DFT results

Task: estimate the HSE06@PBE result for defect chalcopyrite mercury selenogallate (I4̄).
Answer: calculated band-gap energy 1.6 eV
Experiment gives it a band gap of 1.95 eV (defect chalcopyrite, 298 K).